DFT results

* InN₄Sc₂Y (space group Cmmm), substitutional Cd impurity at the In site, substituted fraction x = 1/6: HSE06 ΔE_sub 2.3 eV
* F₂Fe (110) (space group C2/m), 6.5 Å thick layer: WC (remark: not the ground state) magnetic moment 1.3 μ_B/atom
* Sc6As2S (space group C2/m), (110) surface, 10.6 Å film: PBEsol DOS within ~0.2 eV of E_F 1.297 states/eV per atom
* BeS₂Se₂Zn₃ (space group Cmm2): AM05+U bulk modulus B 73 GPa
* InS₆Sc₃ (space group R3), substitutional As impurity at the S site (site 2 of 2), doped with 4.17% arsenic: HSE06 calculated maximum gap around the Fermi energy 1.321 eV, calculated energy gap between occupied and unoccupied states 1.321 eV, total magnetization of the cell 1 μ_B, largest single-site spin moment (m_max) 0.455 μ_B
* O₂Si (space group P6₃22), substitutional Se impurity at the Si site, substituted fraction x = 1/12: HSEsol calculated maximum gap around the Fermi energy 4.818 eV, calculated energy gap between occupied and unoccupied states 4.818 eV; vs observed: undoped O2Si (amorphous, fused silica): band gap 9.0 eV (298 K)
* Fe₅Sn (110) (space group C2/m), 14.2 Å thick layer: HSE06 calculated E_gap 0.0 eV
* Ga₅In₃Se₄Te₄ (space group Pm), neutral In-on-Ga antisite (next to 1 Ga and 3 Se), 32-atom supercell, referenced to the pure elements: PET-MAD-S 1.6+D3(BJ) (machine-learned potential) ΔE_f -0.1 eV
* Ti2Cr2C3N (space group R-3m), neutral Ti-on-Cr antisite, 32-atom cell: LDA DOS within ~0.4 eV of E_F 0.497 states/eV per atom
* Ge₃SeSn₂Te₄ (space group Cm), neutral vacant Ge site (site 3 of 3), supercell of 30 atoms: HSE06 calculated maximum gap around the Fermi energy 0.558 eV, calculated energy gap between occupied and unoccupied states 0.000 eV
* Cu₂GeHgTe₄ (space group Fmm2): r2SCAN a-axis lattice constant 8.745 Å, lattice parameter b 8.755 Å, c-axis length 11.99 Å, mass density 6.592 g/cm3, average distance from each atom to its closest neighbor 2.613 Å, average distance d_avg from Hg to the 4 nearest atoms 2.847 Å; vs observed: Cu2GeHgTe4 (tetragonal, I-42m): density 6.743 g/cm³ (calculated from X-ray cell)
* LaPdZn2Si (space group Imm2), (100) surface, 8.5 Å film: PBEsol surface formation energy 1.2 J/m²
* LaPSc (space group I4/mmm), substitutional Y impurity at the Sc site, substituted fraction x = 1/10: r2SCAN ΔE_sub 0.4 eV
* gurimite (Ba₃O₈V₂): HSE06 ΔE_f -3.0 eV atom⁻¹
* Hf3Ti3Mo2N8 (space group P2/m): PET-OMat-S (machine-learned potential) ΔE_f -1.4 eV atom⁻¹
* Co₄Pd₃Pt (space group Cm): BEEF-vdW DOS within ~0.4 eV of E_F 1.035 states/eV per atom, spin polarization near the Fermi level -73.46 %, largest single-site spin moment (m_max) 1.910 μ_B
* CuInS₃Sr (space group Cmcm): HSE06 calculated maximum gap around the Fermi energy 1.706 eV, calculated energy gap between occupied and unoccupied states 1.706 eV
* HgRbSbSe₃ (001) (space group P2₁/c), 8.4 Å thick layer: HSE06 ionization potential (IP) 4.9 eV
* Fe₅Ga₃ (space group Cmmm): r2SCAN DOS within ~0.4 eV of E_F 0.472 states/eV per atom, spin polarization near the Fermi level -32.00 %, largest single-site spin moment (m_max) 2.766 μ_B
* D03 Fe₃Ge, substitutional Pt impurity at the Fe site (next to 8 Fe), doped with 16.7% platinum: HSEsol DOS within ~0.4 eV of E_F 0.347 states/eV per atom, spin polarization near the Fermi level -39.72 %, total magnetization of the cell 14.83 μ_B, largest single-site spin moment (m_max) 3.168 μ_B
* Bi₃Mg₄ (space group I4̄3d), neutral vacant Bi site, supercell of 28 atoms: r2SCAN DOS within ~0.4 eV of E_F 0.281 states/eV per atom
* Au₄Cu₄Sn (001) (space group I4/m), 6.5 Å thick layer: vdW-DF2 (remark: doubtful: it includes the strain energy of another functional's geometry) surface formation energy 0.4 J/m²
* AuMg₃Pd₂Sc₃, (101̄0) slab, around 12 Å in thickness, indices relative to the ordered structure's axes, outermost Mg exchanged for Cd: HSE06 WF 3.6 eV
* AlAs₂In₂Sb (space group Cm): r2SCAN volume per atom 28 Å³/atom
* Ag2CuSnS4 (space group I-4), In substituting for Sn, 1 in 4: r2SCAN ΔE_sub 0.0 eV
* AgAl₂Cu₉Ni₃ (space group Cm): PET-OMat-S (machine-learned potential) bulk modulus B 140 GPa
* CuHoPb (space group P6₃mc): TM DOS within ~0.2 eV of E_F 1.902 states/eV per atom, spin polarization near the Fermi level -83.42 %, largest single-site spin moment (m_max) 3.577 μ_B
* Mg4In5Ga (space group P4/mmm), Ge substituting for Ga, 1 in 4: r2SCAN (remark: doubtful) ΔE_sub 0.4 eV
* BaPdSr₂ (space group Cmcm), substitutional Na impurity at the Sr site, substituted fraction x = 1/12: r2SCAN ΔE_sub 0.3 eV
* ZnHgPb8Se8Te2 (space group Amm2): GFN1-xTB (tight binding) volume per atom 26 Å³/atom
* CdCr₂O₆Sn (space group R3), substitutional Ga impurity at the Cd site, substituted fraction x = 1/4: HSE06 (remark: doubtful: the moment doesn't fit the electron count, so bands are partly filled on this k-mesh) calculated maximum gap around the Fermi energy 3.240 eV, calculated energy gap between occupied and unoccupied states 0.000 eV, total magnetization of the cell 24.75 μ_B, largest single-site spin moment (m_max) 3.024 μ_B
* STeZn₂ (112̄0) (space group R3m), 4.0 Å thick layer: SCAN ionization potential (IP) 6.0 eV